DFT results

r2SCAN+rVV10 gives WVNaRb4O4F8 (001) [P2_1/m, #11] a surface energy γ of 0.30 J/m².

r²SCAN predicts that AlCoCaO4 (201) [Pnma, #62] (spin-paired calculation) has a surface energy γ of 1.93 J/m².

r²SCAN gives NiZn2O4 (001) [P4_122, #91] (spin-paired calculation) a surface energy γ of 1.34 J/m².

r²SCAN predicts that ScLiTe2 (10-12) [P-3m1, #164] has a surface energy γ of 0.37 J/m².

r2SCAN+rVV10 predicts that TaPdBaKO6 (10-14) [R3m, #160] (remark: may be polar) has a surface energy γ of 1.16 J/m².

r²SCAN predicts that GaInTeO6 (0001) [P-31c, #163] (remark: may be polar) has a surface energy γ of 2.44 J/m².

r²SCAN predicts that the (101) surface of Li3Ta8Ir8Al3Sn5 [Pmm2] (remark: may be polar) has a surface energy γ of 2.08 J/m².

r²SCAN gives the (100) surface of Ni4SnSb12 [Im-3] (no spin) a surface energy γ of 0.41 J/m².

r²SCAN predicts that GaTa5Si3 (100) [Pnma, #62] has a surface energy γ of 2.17 J/m².

r2SCAN+rVV10 gives the (10-12) surface of Ge3Si [P3m1] (remark: may be polar) a surface energy γ of 1.39 J/m².

r²SCAN gives the (132) surface of KNa2Li6Sb3 [Immm] a surface energy γ of 0.46 J/m².

r²SCAN predicts that the (10-10) facet of MgSe (magnesium selenide) [P6_3/mmc, #194] has a surface energy γ of 0.59 J/m².

r²SCAN gives the (100) surface of BaSrZrTiN4 [P4mm] a surface energy γ of 1.19 J/m².

r²SCAN predicts that Sn3Ag2PtNa3 (10-11) [P-62m, #189] has a surface energy γ of 0.62 J/m².

r²SCAN gives tetragonal strontium magnesium molybdate (001) a surface energy γ of 1.25 J/m².

r²SCAN predicts that K2N2O5 (001) [P-1, #2] has a surface energy γ of 0.17 J/m².